Calculated properties

HSE06 gives NaLiCdO2 (C2/m) a distance from cadmium to the closest atom in its first coordination shell of 2.115 Å and a longest Cd bond length in the first coordination shell of 2.154 Å.
HSE06 predicts that Cd5ZnSeS3Te2 (Cm) has a distance from cadmium to the closest atom in its first coordination shell of 2.541 Å and a longest Cd bond length in the first coordination shell of 2.837 Å.